Task: estimate the DFT-r2SCAN result for the (11-20) surface of FrOsF6 [R-3] (12.1 Å film).
Answer: largest on-site spin moment 1.674 μB

Q: What does MS-PBEl give for a neutral Mg vacancy (12-fold site) in MgPd4As2 [P1] (28-atom cell)?
A: The mean density of states in a window of roughly ±0.4 eV centred on E_F is 0.404 states/eV per atom.

Task: estimate the DFT-HSE06 result for the (001) face of monoclinic MgGeN₂ [P2₁/c] (t_film = 8.3 Å).
Answer: electron affinity (EA) 3.4 eV

Task: estimate the DFT-PBEsol result for the (110) surface of Ti2NbCN2 [I4/mmm] (8.6 Å film).
Answer: mean density of states in a window of roughly ±0.2 eV centred on E_F 0.451 states/eV per atom